{"compound": "NiPtBe2", "space_group": "P4/mmm", "method": "r2SCAN", "magnetic moment per atom [μB/atom]": 0.0}
{"compound": "Hf3Ti2N6", "space_group": "P63/mmc, No. 194", "method": "r2SCAN", "magnetic moment per atom [μB/atom]": 0.0}